Computed values

AuCu3-type ScGa3 by BEEF-vdW → formation energy -0.47 eV/atom
Be2GeSiAs4 [#4] by r2SCAN+rVV10 → formation energy -0.26 eV/atom